compound & symmetry & system & experiment & functional & theoretical VBM–CBM gap [eV] \\
\hline
PtS$_{4}$Sn & - & two-dimensional crystal & - & TPSS & 1.39 \\
AgAu$_{4}$(001) & #71 & t$_{film}$ = 7.4 Å & - & PBE+D3(BJ) & 0.00 \\
AlCo$_{2}$Ti & #123 & - & - & DFT (LDA) & 0.00 \\
CaF2 & Fm-3m & (111) surface, 15.6 Å film & bulk CaF2 (fluorite, Fm-3m): band gap = 12.0 eV & DFT (PBE) & 6.83 \\